ZnGeS3 [R-3] by rev-vdW-DF2 -> energy of formation -0.46 eV per atom
Ga₅InFe₂Sc₈ [I4/mmm] by DFT-r2SCAN -> energy of formation -0.48 eV per atom
BiSb₃TeS₅ [Pm] by MACE-MPA-0 (machine-learned potential) -> energy of formation -0.23 eV per atom
ordered CdS₀.₇₅Se₀.₂₅ [C2/m] by DFT (LDA) (remark: doubtful: it includes the strain energy of another functional's geometry) -> energy of formation -0.55 eV per atom
LaCa₄ [R-3m] by DFT-HSE06 (remark: doubtful: it includes the strain energy of another functional's geometry) -> energy of formation 0.03 eV per atom
Zn₆RhY₂ [P-3m1] by DFT (LDA) (remark: doubtful: it includes the strain energy of another functional's geometry) -> energy of formation -0.36 eV per atom
In₂ScY₂ [P4/mbm] by DFT-HSE06 (remark: doubtful: it includes the strain energy of another functional's geometry) -> energy of formation -0.54 eV per atom
ordered SnS₁.₂Se₀.₈ [C2/m] by r2SCAN+D3(BJ) -> energy of formation -0.53 eV per atom
ordered Zr₀.₅Ti₀.₅As [P-3m1] by SG4 (remark: doubtful: it includes the strain energy of another functional's geometry) -> energy of formation -1.10 eV per atom
ScHf3Pt2 [Pmc21] by MS0 (remark: doubtful: it includes the strain energy of another functional's geometry) -> energy of formation -0.94 eV per atom
VTiNb₂O₈ [Imm2] by DFT-r2SCAN -> energy of formation -2.94 eV per atom
TaNb2WS2O6 [Cm] by optB88-vdW (remark: doubtful: it includes the strain energy of another functional's geometry) -> energy of formation -2.14 eV per atom
Ti2Al3Pt3 [Pmmn] by DFT-PBEsol -> energy of formation -0.75 eV per atom
Fe₂CrCSn [P4/mmm] by DFT-PBEsol -> energy of formation -0.04 eV per atom
β-Sr₂SiO₄ [P2₁/c] by AM05 (remark: doubtful: it includes the strain energy of another functional's geometry) -> energy of formation -3.11 eV per atom [experimental value: formation enthalpy = -2329 kJ/mol (monoclinic)]
PdTeI₂ [P2₁/m], two-dimensional (2D) nanosheet, 1 layer by r2SCAN+D3(BJ) -> energy of formation -0.38 eV per atom
Y₂Mg₆Ca [P6/mmm] by DFT-PBEsol -> energy of formation -0.06 eV per atom
SrTe [P6₃/mmc] by DFT-PBEsol -> energy of formation -1.68 eV per atom
NbHg₂F₆ [P-31m] by DFT-r2SCAN -> energy of formation -2.55 eV per atom
ZrInSn [Cmcm] by DFT (LDA) (remark: doubtful: it includes the strain energy of another functional's geometry) -> energy of formation -0.44 eV per atom
PdSc₃O [Cmcm] by SevenNet-l3i5 (machine-learned potential) -> energy of formation -1.51 eV per atom
Tl₃Na₂Br₅ [C2/m] by DFT-PBEsol -> energy of formation -1.19 eV per atom
Co₉Fe [P-6m2] by DFT-HSE06 -> energy of formation -0.04 eV per atom
PbSi₄ [Imm2] by PET-OMAD-S (machine-learned potential) -> energy of formation 0.23 eV per atom